Computed values

Ag3CuGe2S6 (P1) | BEEF-vdW (remark: doubtful: it includes the strain energy of another functional's geometry) | ΔHf -0.26 eV/atom
NiRu4 (Immm) | PET-OMat-S (machine-learned potential) | ΔHf 0.12 eV/atom